{"compound": "α-cristobalite SiO2(101) with 2.4 OSiMe3 and 2.4 OH per nm²", "system": "band of the umbrella of CH3 bonded to Si (2 modes per cell) at the reacting site before the step O-H* + SiMe3(NMe2) → O-SiMe3* + HNMe2, 1.6 nm² cell", "method": "r2SCAN+rVV10", "remark": "such values missed their lab check in r2SCAN+rVV10; one of several forms of this termination", "intensity-weighted average harmonic wavenumber [cm⁻¹]": 1266, "harmonic freq. (deuterated, H → D) [cm⁻¹]": 1006}